At the optB88-vdW//rev-vdW-DF2 level, the reaction BH3* → BH2* + H* on Mo(110) precovered with 4.5 N(CH3)2 per nm² (1.12 nm² cell) (remark: the same calculation in rev-vdW-DF2 missed its lab check on clean surfaces' barriers; the layer rearranges into a higher form than its reference, and a lower one may exist; any barrier to entering the layer is left out) shows an apparent activation barrier, referenced to the gas-phase reactant of -1.96 eV.
According to r²SCAN+rVV10//rev-vdW-DF2, the dissociation of adsorbed SiH(CH$_{3}$)$_{3}$ into adsorbed Si(CH$_{3}$)$_{3}$ and H on O-precovered Ru(0001) (9.8 O atoms per nm²) (1.02 nm² cell) (remark: the same calculation in rev-vdW-DF2 missed its lab check on clean surfaces' barriers; any barrier to entering the layer is left out) has an apparent activation barrier, referenced to the gas-phase reactant of -1.28 eV.
According to optB88-vdW//rev-vdW-DF2, the elementary step H$_{2}$O* → OH* + H* on the Rh(111) surface precovered by 2.5 Me-amd nm⁻² (1.57 nm² cell, Me-amd: N,N'-dimethylacetamidinate) (remark: the same calculation in rev-vdW-DF2 missed its lab check on clean surfaces' barriers; any barrier to entering the layer is left out) has an apparent activation barrier, referenced to the gas-phase reactant of 0.29 eV.